{"compound": "Co replacing Si at the coincidence-lattice interface between Si-terminated CoSi2(111) and N-terminated TaN(0001) in the WC structure", "system": "one antisite atom per 0.86 nm², 7:12 coincidence of surface cells, 10.9° rotation, TaN strained by -2.2% and -2.2%", "method": "r2SCAN", "remark": "not checked against measurements; an idealized interface, with no sites tried inside the TaN; a lower structure may exist; the clean interface may be only metastable; the conductor would break within itself first; the fracture surfaces are metastable", "free-surface segregation energy from a substitutional site in bulk CoSi2 (negative if bound) (antisite atom on the CoSi2 fracture surface) [eV]": -0.94}